crystal, symmetry, method, remark, energy relative to the composition-weighted average of Cu5O8 and Pd5O8 in their F-43m forms [meV/atom]
orthorhombic Cu2Pd3O8, Imm2, DFT (LDA), doubtful: it includes the strain energy of another functional's geometry, -59.31